Calculated properties

a-GaZnO (Ga:Zn = 5:1), Ga atom (neighbours O at 1.83, 1.83, 1.85 and 1.91 Å; nearest metal Ga at 2.96 Å; 3.72 Å from the defect) at an O vacancy (charge +1; the missing O was bonded to 2 Ga and 1 Zn; nearest metals Ga at 1.6 Å, Ga at 1.7 Å, Zn at 2.2 Å, Ga at 2.9 Å and Ga at 3.2 Å)
functional: r2SCAN
remark: not checked against measurements; a learned potential made the glass; this method's Ga and In couplings were 30 to 70% too small in two measured radicals; the isotropic part lacks core polarization; this form is never the stable one in HSE06
isotropic ⁶⁹Ga hyperfine coupling: 132 MHz
principal ⁶⁹Ga hyperfine value (smallest in size): 129 MHz
principal ⁶⁹Ga hyperfine value (middle in size): 129 MHz
principal ⁶⁹Ga hyperfine value (largest in size): 139 MHz

a-GaZnO (Ga:Zn = 2:1), Ga atom (neighbours O at 1.86, 1.89, 1.95, 1.95 and 1.99 Å; nearest metal Ga at 2.81 Å; 4.81 Å from the defect) at an O vacancy (charge +1; the missing O was bonded to 2 Ga and 1 Zn; nearest metals Zn at 1.9 Å, Ga at 2.1 Å, Ga at 2.3 Å, Ga at 3.5 Å and Zn at 3.8 Å)
functional: LAK on r2SCAN geometries
remark: not checked against measurements; a learned potential made the glass; the isotropic part lacks core polarization; this form is never the stable one in HSE06
isotropic ⁶⁹Ga hyperfine coupling: 39.6 MHz
principal ⁶⁹Ga hyperfine value (smallest in size): 36.9 MHz
principal ⁶⁹Ga hyperfine value (middle in size): 37.2 MHz
principal ⁶⁹Ga hyperfine value (largest in size): 44.8 MHz

amorphous In-Ga-Zn-O (In:Ga:Zn = 1:4:1), Ga atom (neighbours O at 1.87, 1.95, 1.97, 1.97, 2.11 and 2.29 Å; nearest metal Ga at 2.89 Å; 4.45 Å from the defect) at an O vacancy (charge +1; the missing O was bonded to 1 In and 1 Ga; nearest metals Ga at 1.9 Å, In at 1.9 Å, Ga at 2.7 Å, Zn at 3.0 Å and Ga at 3.6 Å)
functional: HSE06 on r2SCAN geometries
remark: not checked against measurements; a learned potential made the glass; this method's Ga and In couplings were 30 to 70% too small in two measured radicals; the isotropic part lacks core polarization; this form is never the stable one in HSE06
isotropic ⁶⁹Ga hyperfine coupling: 38.2 MHz
principal ⁶⁹Ga hyperfine value (smallest in size): 36.3 MHz
principal ⁶⁹Ga hyperfine value (middle in size): 36.5 MHz
principal ⁶⁹Ga hyperfine value (largest in size): 41.9 MHz

amorphous In-Ga-Zn oxide (In:Ga:Zn = 1:2:1), Ga atom (neighbours O at 1.82, 1.87, 1.90 and 1.93 Å; nearest metal Zn at 3.20 Å; 2.46 Å from the defect) at interstitial H (charge 0; as H on metal; nearest metals Zn at 1.8 Å, Ga at 2.5 Å, Ga at 2.9 Å, Ga at 3.0 Å and Ga at 3.1 Å)
functional: LAK on r2SCAN geometries
remark: a learned potential made the glass; the isotropic part lacks core polarization; this form is never the stable one in HSE06
isotropic ⁶⁹Ga hyperfine coupling: -50.0 MHz
principal ⁶⁹Ga hyperfine value (smallest in size): -49.4 MHz
principal ⁶⁹Ga hyperfine value (middle in size): -50.2 MHz
principal ⁶⁹Ga hyperfine value (largest in size): -50.5 MHz